DFT results

According to DFT-PBE, Zn4MgCd3S5Se3 [#8] has a m_e* of 0.13 m_e.